compound, symmetry, system, functional, strain energy [meV/atom], σ_uniaxial (tensile > 0) [GPa]
CdHgS2, P3m1, -2% uniaxial strain along [0001], Stillinger-Weber (force field), 2.974, -1.892